Compound & Symmetry & Case & Method & Remark & Result \\
\hline
(100) LiF & - & ligand transfer F* + SnCl2 → Cl* + SnFCl, which hands Cl to a top Li atom (originally bonded to 5 F), 1.18 nm² slab cell & RPBE//r2SCAN+rVV10 & not checked against measurements; the product has a lower form & ΔE_rxn (separated reactants → separated products) 1.75 eV \\
InN(0001)-2×2, N adatom structure, H-covered & - & reaction NH2(g) + H* → NH3(g) (abstraction by a radical) at a surface N adatom, in-plane supercell area 1.30 nm² & r2SCAN+rVV10 & not checked against measurements & ΔE_rxn from the separated reactants to the separated products -0.05 eV; reaction energy ΔE, separated reactants → adsorbed products (before desorption) -0.91 eV; desorption energy of the gaseous product 0.85 eV \\
cluster of 4 Pd atoms on the bare RuO2(110) surface & - & lowest-energy isomer identified, without surface reaction & PBEsol & the same calculation in r2SCAN+rVV10 missed its lab check; the slab's magnetism may be an artefact & E_b = [n E_adatom/slab − E_cluster/slab − (n − 1) E_slab]/n 0.82 eV; energy to remove one atom from the cluster as an isolated adatom 1.54 eV; energy per metal atom referenced to the bulk phase of the metal 1.12 eV; average binding energy per atom of the supported cluster, free-atom reference (positive = bound) 3.33 eV; splitting energy into 2-atom + 2-atom adsorbed clusters 1.88 eV \\
decomposition of adsorbed Ru(CO)4 to adsorbed Ru(CO)3 and adsorbed CO on Ru(0001) with 9.8 preadsorbed H atoms per nm² & - & slab cell with a surface area of 1.02 nm² & harmonic transition-state theory on rev-vdW-DF2 & this method missed its lab check on clean surfaces' barriers; a ligand is bound by another atom than usual; it may split as it lands; may be too fast, as any rise to the separated fragments isn't counted & log10 k_fwd (s⁻¹) at 200 °C 11.6; log10 k_fwd (s⁻¹) at 300 °C 11.9; log10 k_fwd (s⁻¹) at 400 °C 12.1 \\
interstitial-type O defect near the boundary of non-crystalline HfO2 on non-crystalline InGaZnO4 & - & 0.8 Å into the amorphous InGaZnO4 from interface 2, bonded to 1 Hf + 1 In + 1 O at charge +1, bonded to 1 Ga + 2 Hf at charge -2 & HISS & one site in one model; a metastable level in HSE06; includes a wider rearrangement of the stack; the defect moves or rebonds away from this site; not converged with the cell's size; its depth differs with its charge; the same calculation in HSE06 missed its lab check & (-1/-2) charge transition level above the VBM of amorphous InGaZnO4 2.28 eV \\
the reactant complex of the gas-phase protolysis Ti(NH2)2F2 + NH3 → Ti(NH2)3F + HF & - & singlet & ωB97M-V//ωB97X-D3(BJ) & not checked against measurements & enthalpy at 298 K with respect to the infinitely separated reactants -51.7 kJ/mol \\
clean copper (110) surface & - & ordered monolayer of the amine C10H6F17N (R-NH2 → RNH2*, R = 1H,1H,2H,2H-perfluorodecyl), 3.19 × 10¹⁴ molecules/cm², 2 per cell & rev-vdW-DF2 & this kind of calculation missed its lab check & monolayer height, measured from the uncoated surface's highest atom to the molecules' highest atom with H omitted 12.6 Å \\
H_i in a-Ga-Zn-O (Ga:Zn = 1:5) & - & E_F − E_CBM = 0, Δμ = 0 with respect to ½H2 & HISS & a learned potential made the glass; not checked against measurements & standard deviation across samples of the minimum formation energy over all sites, charge +1 0.19 eV \\
m-ZrO2 & - & complex of a substitutional strontium impurity at the zirconium site and a substitutional silicon impurity at the zirconium site (SrZr–SiZr), charge -1, spin 1/2, about C1 symmetry, nucleus: Si with 4 O at 1.62 to 1.69 Å, part of the defect, 3.07 Å from the atom with the most spin & HSE06 & this charge is never the stable one; the isotropic part lacks core polarization & eigenvalue of A(²⁹Si) closest to zero 10.8 MHz; ²⁹Si A-tensor principal component of second-largest magnitude 11.9 MHz; ²⁹Si A-tensor eigenvalue of greatest magnitude 12.6 MHz \\
bilayer of GaSe-type Ga2SeTe (Te-Ga-Ga-Se from the bottom) on ZrSe2 in AbC CbbC stacking & - & sites labeled bottom to top, uppercase for anions and lowercase for cations, strained to the same lattice parameter & HSE06-D3(BJ) on r2SCAN+rVV10 geometries & not checked against measurements; sensitive to the layer spacing, which this method didn't relax & energy relative to AbC AccA stacking 138.06 meV per unit cell \\
one bromine atom introduced into the amorphous Ti37Al27C36 structure & - & in one cell, at the most stable site, with nearby atoms Al 2.54, Ti 2.54, Ti 2.72, Ti 2.75, Al 2.79, Ti 2.93, Ti 3.18 Å away, without zero-point energy & r2SCAN & not checked against measurements; a most stable site has a host atom moved to another place, and a lower one may have been missed; a learned potential made the glass & E_sol (most stable site, per atom, vs. Br2 gas) -0.31 eV \\
decomposition of surface-bound CH3CH(CH3)OH to surface-bound CH3CH(CH2)OH and H on Mo(110) with 8.0 coadsorbed Cl atoms per nm² & - & slab cell with a surface area of 1.12 nm² & rev-vdW-DF2 & this method missed its lab check on clean surfaces' barriers; the barrier may be too high, as the path starts above the reactants' lowest state; the layer rearranges into a higher form than its reference, and a lower one may exist & transition-state energy relative to the gas-phase reactant 1.13 eV; TS energy shift, covered minus clean surface, gas-referenced 1.46 eV \\
HfO2 & Pca21 & C on O's site, on the O site with 4 Hf neighbours at a mean 2.18 Å, net spin 0 μB at charge +4 and 1 μB at charge +3, in a metastable form at charge +4 & HSE06 & it has rearranged away from the named sites & ΔQ in the one-dimensional configuration coordinate diagram (+4/+3) 3.56 amu^½ Å; maximum atomic displacement between charge states +4 and +3 0.21 Å \\
In-Ga-Zn oxide (amorphous, 10:1:1 metal atomic ratio) & - & O atom (bonded to 3 In and 1 Ga; 2.77 Å from the defect) at an O vacancy holding one H (charge -1; as H on metal; the missing O was bonded to 4 In; nearest metals In at 2.0 Å, In at 2.5 Å, In at 2.5 Å, Ga at 2.7 Å and In at 3.2 Å) & r2SCAN & such values missed their lab check; a learned potential made the glass; it may ionize in a larger cell; metals trap two of the electrons, and in HSE06 such forms are almost never as stable as charge +1; includes a lasting rearrangement of the glass & ¹⁷O C_Q 4.83 MHz; asymmetry parameter of the nuclear quadrupole interaction 0.64 \\
In-Ga-O in the amorphous phase (In:Ga at. ratio 1:5) & - & O atom (bonded to 3 Ga at 1.82 to 2.05 Å), quenched, defect-free, sample ID 3 & HSE06 on r2SCAN geometries & such values missed their lab check; a learned potential made the glass & ¹⁷O C_Q 5.20 MHz \\
Mo2C & Pbcn & Ir impurity, rich limits from the elemental reference phases or the onset of spontaneous vacancy formation, neglecting secondary compound phases & RPBE on r2SCAN geometries & not checked against measurements; a lower, disordered structure isn't counted; this route is in doubt & equilibrium activation energy for diffusion by the interstitial mechanism, relative to its most stable site (Mo-rich limit) 5.06 eV; equilibrium activation energy for diffusion by the interstitial mechanism, relative to its most stable site (C-rich limit) 5.34 eV \\